Calculated properties

At the DFT (PBEsol) level, ScGa₂Al₂N₅ (space group R3m) (at 5 GPa) shows a hole effective mass (harmonic mean over directions) of 0.680 m_0. At the DFT (PBEsol) level, Cs₂Te₃ (space group Cmc2₁) (shear strain of +0.75% between the [100] and [010] directions) shows a hole effective mass (harmonic mean over directions) of 0.550 m_0, an E(ε) − E(0) of 0.057 meV per atom and a shearing stress (τ) of 0.064 GPa. At the DFT (PBE) level, Ag₂TaSbO₆ (space group R-3) shows a hole effective mass (harmonic mean over directions) of 1.936 m_0. At the DFT (PBE) level, aluminum orthoniobate (AlNbO₄) (space group Imm2) (remark: doubtful) shows a hole effective mass (harmonic mean over directions) of 1.705 m_0. According to DFT (PBEsol), ScGaN2 (space group P3m1) (+4.5% biaxial strain in the (11-20) plane, other dimensions held) (remark: doubtful) has a hole effective mass (harmonic mean over directions) of 0.966 m_0. At the mBJ level, lithium indium ditelluride (LiInTe₂) (space group R3m) shows a hole effective mass (harmonic mean over directions) of 0.550 m_0. At the optB88-vdW level, PdAs2 (space group C2/c) shows a hole effective mass (harmonic mean over directions) of 0.195 m_0. According to r2SCAN meta-GGA, Sr2LaTaO6 (space group Pmm2) (at 2 GPa) (remark: doubtful) has a hole effective mass (harmonic mean over directions) of 2.889 m_0. At the PBEsol+D3(BJ) level, ordered In₀.₅Ga₀.₅Se (space group R3m) shows a hole effective mass (harmonic mean over directions) of 0.120 m_0. According to r2SCAN meta-GGA, YSc₂AlN₄ (space group Cccm) has a hole effective mass (harmonic mean over directions) of 0.368 m_0. At the DFT (PBE) level, cubic perovskite strontium hafnium sulfide shows a hole effective mass (harmonic mean over directions) of 0.589 m_0, a shear modulus (VRH average) of 41.08 GPa, a polycrystalline Young's modulus (Hill) of 105.0 GPa, an elastic stiffness c11 of 157.9 GPa and an elastic stiffness c12 of 39.28 GPa. At the r²SCAN+rVV10 level, GeSb2S4 (space group R3m) (remark: doubtful: the gap is so narrow that the bands may be inverted) shows a hole effective mass (harmonic mean over directions) of 1.426 m_0.